First-principles data

thermal atomic layer deposition of ruthenium from Ru(acac)2(CO)₂ and N₂H₄ on the Ru(0001) surface (doses: 10 Pa for 2 s then 100 Pa for 10 s, with 5 s purges, acac: acetylacetonate) was studied in a mean-field microkinetic model on rev-vdW-DF2 (worse than guessing on published processes) (remark: this model missed its lab check; the model has no sink for the precursor's carbon, so any that stays limits growth; no sign that the precursor is stable; rests on which adsorbates are assumed to crowd each other; the precursor may go on decomposing, so the real window may end far lower; the film may be impure), where its ALD process window, max. temperature (50–400 °C scanned) equals 400 °C.